DFT results

According to DFT-r2SCAN, WSiC2 (space group P6_3mc, No. 186) (+1.5% uniaxial strain parallel to [11-20]) has a D(E) averaged from about 0.2 eV below to about 0.2 eV above EF of 0.321 states/eV per atom.
At the DFT-PBEsol level, Sr2NbTiO6 (space group I4/m, No. 87) shows a D(E) averaged from about 0.2 eV below to about 0.2 eV above EF of 0.212 states/eV per atom, a Hill-averaged shear modulus GH of 70.98 GPa, a Young's modulus (Voigt–Reuss–Hill average) of 188.1 GPa, a single-crystal elastic constant C11 of 291.0 GPa, a single-crystal elastic constant C12 of 111.1 GPa and a single-crystal elastic constant C13 of 113.1 GPa.
At the DFT-PBEsol level, TaWCo6 (space group P4/mmm, No. 123) shows a D(E) averaged from about 0.2 eV below to about 0.2 eV above EF of 0.896 states/eV per atom.
According to DFT-r2SCAN, RuNiGeSi (space group Pm) (remark: doubtful) has a D(E) averaged from about 0.2 eV below to about 0.2 eV above EF of 0.207 states/eV per atom.
According to WC, ZrWMo2N4 (space group P-3m1, No. 164) (remark: doubtful: the k-mesh, or the interpolation on it, may be too coarse) has a D(E) averaged from about 0.2 eV below to about 0.2 eV above EF of 0.392 states/eV per atom.
According to vdW-DF-C09, PtPdNi2Ge4 (space group Pm) (-3% uniaxial strain along [001]) has a D(E) averaged from about 0.2 eV below to about 0.2 eV above EF of 0.288 states/eV per atom.
At the DFT-PBEsol level, LiTiO2 (space group R-3m, No. 166) (cell parameters taken from LiAlO2) shows a D(E) averaged from about 0.2 eV below to about 0.2 eV above EF of 0.339 states/eV per atom and an average Fermi velocity of 4.449 10⁵ m/s.
According to DFT (LDA), Co4Ni3Cu (space group Pmmm, No. 47) has a D(E) averaged from about 0.2 eV below to about 0.2 eV above EF of 1.202 states/eV per atom, a spin polarisation of the electronic states near the Fermi level of -71.87 % and a maximum spin magnetic moment on a single atom of 1.623 μ_B.
According to DFT (LDA), HfTaSnS6 (space group P3m1, No. 156) (under an applied pressure of 2 GPa) has a D(E) averaged from about 0.2 eV below to about 0.2 eV above EF of 0.252 states/eV per atom.
At the DFT-PBE level, CoRh (space group P-6m2) (on the lattice of CoFe) shows a D(E) averaged from about 0.2 eV below to about 0.2 eV above EF of 1.435 states/eV per atom, an average Fermi velocity of 3.115 10⁵ m/s and a spin polarisation of the electronic states near the Fermi level of 26.42 %.
According to DFT-PBE, ScCo2 (space group Fd-3m, No. 227) has a D(E) averaged from about 0.2 eV below to about 0.2 eV above EF of 1.130 states/eV per atom, a spin polarisation of the electronic states near the Fermi level of -46.73 % and a maximum spin magnetic moment on a single atom of 1.075 μ_B.
According to DFT-PBEsol, TiSi (space group Cmmm) (-1% uniaxial strain along [001]) has a D(E) averaged from about 0.2 eV below to about 0.2 eV above EF of 0.581 states/eV per atom, an average Fermi velocity of 4.634 10⁵ m/s, a ΔE vs. the undeformed cell of 0.712 meV/atom and an applied uniaxial stress (σ > 0 for tension) of -1.647 GPa.
According to revTPSS, Li4CaCdGe2 (space group R-3m) has a D(E) averaged from about 0.2 eV below to about 0.2 eV above EF of 0.232 states/eV per atom.
According to DFT-PBE, a two-dimensional structure of MgSiSe3 has a D(E) averaged from about 0.2 eV below to about 0.2 eV above EF of 0.335 states/eV per atom.
At the LDA (VWN) level, EuCo2Si2 (space group I4/mmm) (-2% biaxial strain in the (001) plane) (remark: doubtful) shows a D(E) averaged from about 0.2 eV below to about 0.2 eV above EF of 0.855 states/eV per atom and a spin polarisation of the electronic states near the Fermi level of 44.22 %.
According to PW91, PtCo2Si6 (space group Immm) has a D(E) averaged from about 0.2 eV below to about 0.2 eV above EF of 0.272 states/eV per atom.